Computed values

With r2SCAN+rVV10, we obtain for Ba₂MgGe₂ in P4/mbm a volumetric mass density of 4.82 g/cm3, an energy above the lowest-energy combination of other phases of 193 meV/atom, a crystal binding energy relative to isolated atoms of 3.38 eV atom⁻¹ and a D(EF) of 0.61 per eV per atom.

With a learned potential, at 300 K with vibrations, on a structure that the potential relaxed and DFT didn't, we obtain for La4Ga3 in I-43d a volume at 300 K from a machine-learned potential including vibrational effects of 29.29 Å³ per atom.

With r2SCAN meta-GGA, we obtain for PmTaO₄ in C2/c (remark: 4f moments left out) a net magnetic moment μ of 0.00 Bohr magnetons per atom.

Calculations on Nb₂SiS in P6̄m2 with r2SCAN meta-GGA yield a formation enthalpy of -0.81 eV atom⁻¹.

With rev-vdW-DF2, we obtain for LaScSe3 in Cmcm a volumetric mass density of 5.62 g/cm3.

Calculations on PtTl2 in I4/mcm with r2SCAN meta-GGA yield a r2SCAN resistivity of a square wire of width 8 nm at 300 K of 50.6 uOhm cm.

Calculations on Mo₄SiP in P4/mcc with isotropic Eliashberg theory in PBEsol yield an isotropic Migdal–Eliashberg critical temperature of 3.8 K.

Calculations on KAu₂Cd₃Sb in P4/nmm with r2SCAN+rVV10 yield a net transport spin polarization along the majority-spin direction of 0.0 % and a difference between the maximum and minimum plasma frequencies of 3.73 eV.